DFT (PBEsol) gives BeCd4Te5 (space group R3m) (+2% [0001] uniaxial strain) (remark: doubtful) an ε_∞ (isotropic average) of 8.751 and a mean long-wavelength refractive index of 2.958.

DFT (r2SCAN) gives CaPd2Zr2 (space group I4/mmm) a D_calc of 6.236 g cm⁻³, a mean nearest-neighbour (NN) spacing of 2.832 Å, a unit-cell parameter a of 4.653 Å, a cell length c of 10.71 Å and an average nearest-neighbor distance at the 5-coordinate Pd site of 2.683 Å.

MACE-MPA-0 (machine-learned potential) gives Al3In3P2Sb4 (space group P3m1) (using the Ga3Al3P2Sb4 cell parameters) a min. optical phonon freq. at Γ (imag. as negative) of 26.23 cm⁻¹.

DFT (r2SCAN) gives Ba3La2O9Y2 (space group R3) a total (electronic + ionic) dielectric constant of 24.7.